At the hybrid DFT (HSE06) level, aluminum-site mercury (next to 2 N) in Ga₃Al₂N₂As₃ (Cm) (1 in every 8 substituted) shows a computed gap between filled and empty levels of 0.000 eV.
According to vdW-DF-cx, MgSnBi₂ (I-42d) (remark: doubtful: the k-points may have missed a band edge, or a crossing of bands) has a computed gap between filled and empty levels of 0.018 eV.